Computed values

1. trigonal NiAuIn3 in P3m1: r²SCAN+rVV10 ρ 10.22 g/cm3, energy above the convex hull of competing phases 87 meV per atom, cohesive energy Ec 3.51 eV per atom, DOS(EF) 0.25 per eV per atom
2. rhombohedral InGaO3 in R3c: r2SCAN shear modulus G 81 GPa, Young's modulus 213 GPa
3. trigonal Cu2S3 in P3m1: r2SCAN average volume per atom 17.1 Å³/atom
4. orthorhombic CsKGa2O(BO3)2 in C2221: r2SCAN bulk modulus K 30 GPa
5. orthorhombic ordered Sc2Te0.5Se2.5 in Fdd2: r²SCAN+rVV10 total magnetic moment per atom 0.00 Bohr magnetons per atom
6. orthorhombic CsAg7Bi8F32 in Imm2: r²SCAN0 calculated Eg 5.72 eV
7. CuReO4 in P2/c: r²SCAN+U+rVV10 calculated Eg 0.55 eV
8. rhombohedral La5Zn3P3O5Br2 in R-3m: r²SCAN+rVV10 calculated direct gap Eg^dir 1.42 eV
9. rhombohedral Be2GaAlSbAsTe2 in R3m: r²SCAN+rVV10 average volume per atom 24.1 Å³/atom
10. SrY3Zn2Si2Sb2 in R-3m: r2SCAN formation energy from the elements -0.90 eV per atom
11. MgFe6Ge6 in P6/mmm, (0001) surface: r2SCAN vacuum work function 5.06 eV
12. orthorhombic RaNi2P4 in Immm: r2SCAN average volume per atom 18.0 Å³/atom
13. delafossite copper scandium oxide in R-3m: HSE06 with spin-orbit coupling where it matters, over all directions CBM effective mass 0.70 m_0
14. orthorhombic KCuAu4(221) slab in Cmmm: r2SCAN surface energy σ 0.80 J/m^2
15. orthorhombic K2AuBi in Cmcm: r2SCAN formation energy from the elements -0.53 eV per atom
16. Ti2TaPtC2Bi in P2/m: r2SCAN total magnetic moment per atom 0.00 Bohr magnetons per atom
17. BaCaLa6Sc4Mg4Ge8H6 in P4mm: r2SCAN shear modulus G 43 GPa, Young's modulus 104 GPa
18. cubic barium molybdate(VI) (BaMoO4) in Ia-3d: r²SCAN+U+rVV10 calculated Eg 4.42 eV; vs expt.: BaMoO4 (scheelite, I41/a): optical gap 4.5 eV (powder, ball-milled 5 h at 500 rpm, crystallite size 24 nm, UV-Vis absorption)
19. orthorhombic AcSCl in Pnma: r²SCAN+rVV10 shear modulus G 19 GPa, Young's modulus 52 GPa
20. rhombohedral Al4Ge3SiTe4 in R-3m: r²SCAN+rVV10 formation energy from the elements -0.32 eV per atom
21. tetragonal Cd14SnTe16(112) slab in I-42m: r²SCAN+rVV10 surface energy σ 0.44 J/m^2
22. triclinic CuGaCOCl4 in P-1: r²SCAN+rVV10 shear modulus G 5 GPa, Young's modulus 12 GPa
23. monoclinic Rb2SrPbF6 in P21/c: r²SCAN+U total magnetic moment per atom 0.00 Bohr magnetons per atom
24. scandium orthoaluminate perovskite in Pnma, neutral vacancy on the Sc sublattice, Sc-rich: r2SCAN E_f 13.74 eV
25. tetragonal Mg4Ga2N(112) slab in I41/amd: r2SCAN vacuum work function 3.41 eV
26. Mg4SbTe2I in I-42m: the study of doping limits (r²SCAN+rVV10, against HSE06's band edges) p-type doping limit above the VBM 1.06 eV, n-type doping limit below the conduction band minimum 0.92 eV, lesser of the p-type doping limit above EV and the n-type doping limit below EC 0.92 eV
27. monoclinic Ru3OsGeSi3 in P21: r2SCAN formation energy from the elements -0.47 eV per atom
28. orthorhombic Si2(CN2)N2 in Aea2: HSE06 total magnetic moment per atom 0.00 Bohr magnetons per atom
29. triclinic Li2Mo3Se3S in P1, neutral vacancy on the Se sublattice, Se-rich: r²SCAN+rVV10 E_f 3.61 eV
30. tetragonal AgBiCu15Ga8Al7Te32 in P-4: HSEsol calculated Eg 1.38 eV
31. CdSc2S4 thiospinel: HSE06 calculated direct gap Eg^dir 1.96 eV; vs expt.: optical gap 2.3 eV (spinel, optical absorption)
32. α-magnesium pyrovanadate: HSE06 formation energy from the elements -2.64 eV per atom; vs expt.: Mg2V2O7 (triclinic, P-1): formation enthalpy -2835.9 kJ/mol, or -2.672 eV/atom (298 K)